Calculated properties

r2SCAN+rVV10 shifted to the HSE06 gap predicts that TlYCl6 [R-3] has a RI (long-wavelength limit) of 1.97, an ion-clamped dielectric constant of 3.87, a refractive index n (λ = 589 nm) of 2.05, an optical birefringence (λ → ∞) of 0.001, a birefringence (λ = 589 nm) of 0.004 and an Abbe coefficient of 15.
r²SCAN gives Ga$_{2}$SiS [I$\bar{4}$2d, No. 122] a convex hull distance ΔE$_{hull}$ of 51 meV atom⁻¹, an E$_{coh}$ of 3.66 eV per atom and a mass density of 3.85 g/cm3.
r²SCAN predicts that La3Ga2Ge2 [C2/m] has a nearest-neighbour Ga–Ge distance of 2.47 Å, a nearest-neighbour La–Ge distance of 3.12 Å and a nearest-neighbour La–Ga distance of 3.21 Å.
r2SCAN+rVV10 gives C$_{15}$H$_{12}$BrNO [P2$_{1}$, No. 4] an O-site V$_{zz}$ of -15.9 ×10²¹ V/m², an oxygen electric field gradient (EFG) asymmetry parameter of 0.09, a magnitude of e²qQ/h at the O site of 9.85 MHz, a highest O NQR frequency of 2.95 MHz, a N-site V$_{zz}$ of -7.39 ×10²¹ V/m² and a nitrogen electric field gradient (EFG) asymmetry parameter of 0.31.
r2SCAN+rVV10 predicts that LaAgSe$_{2}$ [P$\bar{4}$2$_{1}$m, No. 113] has a convex hull distance ΔE$_{hull}$ of 54 meV atom⁻¹, an E$_{coh}$ of 4.68 eV per atom and a mass density of 6.11 g/cm3.
r²SCAN gives Ca3MgGa2 [P4/mmm] a density of electronic states at ε$_{F}$ of 0.53 per eV per atom.
r2SCAN+U shifted to the HSE06 gap gives K2Co2PaO6 [P1] a RI (long-wavelength limit) of 1.94, an ion-clamped dielectric constant of 3.78, a refractive index n (λ = 589 nm) of 2.03, an optical birefringence (λ → ∞) of 0.167, a birefringence (λ = 589 nm) of 0.211 and a photon energy at which the direct absorption coefficient reaches 1 μm⁻¹ of 2.92 eV.
r²SCAN predicts that VRuAs [P$\bar{6}$2m, No. 189] has a V 3d PDOS at E$_{F}$ (states/eV/V atom) of 0.96, a Ru 4d PDOS at E$_{F}$ (states/eV/Ru atom) of 0.52, an As 4s PDOS at E$_{F}$ (states/eV/As atom) of 0.013 and an As 4p PDOS at E$_{F}$ (states/eV/As atom) of 0.092.
r²SCAN gives FrGaH4 [P42/nmc] a nearest-neighbour Ga–H distance of 1.59 Å and a nearest-neighbour Fr–H distance of 3.33 Å.
r2SCAN+rVV10 shifted to the HSE06 gap gives C$_{13}$H$_{13}$ClN$_{2}$O$_{2}$ [P2$_{1}$, No. 4] a photon energy at which the direct absorption coefficient reaches 1 μm⁻¹ of 4.09 eV, a computed absorption onset relative to the band gap of 0.07 eV, a photon energy at which the direct absorption coefficient reaches 10 μm⁻¹ of 4.31 eV, a linear absorption coefficient (direct transitions, 589 nm) of 0.00 per μm and a maximum theoretical PV efficiency for a 0.5-micrometer-thick absorber (direct absorption only) of 0.0 %.
r2SCAN+rVV10 predicts that Ag$_{3}$NbTe$_{4}$ [P$\bar{4}$3m, No. 215] has an average Bader charge of Ag of 0.04 e, an average Bader charge of Nb of 1.32 e and an average Bader charge of Te of -0.36 e.
r²SCAN predicts that La$_{3}$PdIn$_{11}$ [P4/mmm, No. 123] has a nearest-neighbour Pd–In distance of 2.81 Å, a smallest indium–indium separation d$_{min}$ of 2.99 Å and a nearest-neighbour La–In distance of 3.32 Å.